Simulation summary

- W2N [I41/amd], unsupported nanowire of diameter 0.59 nm with its axis along [001], made, 18 atoms per repeat, as W12N6: RPBE on rescaled r2SCAN geometries (remark: not checked against measurements) energy per atom relative to the bulk crystal at 0 K 1.189 eV atom⁻¹, energy relative to bulk, normalised to the nominal surface area (T = 0 K) 2.30 J m-2
- TaSi2 [P6222], unsupported nanowire of diameter 1.18 nm with its axis along [2-1-10], made, 36 atoms per repeat, as Ta12Si24: PBEsol on rescaled r2SCAN geometries (remark: not checked against measurements; partly reconstructed from the ideal cut) energy per atom relative to the bulk crystal at 0 K 0.801 eV atom⁻¹, energy relative to bulk, normalised to the nominal surface area (T = 0 K) 2.63 J m-2
- Ni2Al3 [P-3m1], free-standing 0.76 nm thick (10-10) film, 7 atomic layers, both faces Al-terminated: RPBE on rescaled r2SCAN geometries (remark: not checked against measurements) formation energy per atom relative to the bulk compound at 0 K (chemical potential of excess atoms taken from aluminum metal) 0.310 eV atom⁻¹, 0 K surface excess energy per nominal area with a metallic Al reservoir for off-stoichiometric atoms 1.36 J m-2
- IrSi [Pnma], free-standing 1.05 nm diameter [010] nanowire, 20 atoms per repeat, as Ir10Si10: RPBE on rescaled r2SCAN geometries (remark: not checked against measurements) energy per atom relative to the bulk crystal at 0 K 0.740 eV atom⁻¹, energy relative to bulk, normalised to the nominal surface area (T = 0 K) 2.16 J m-2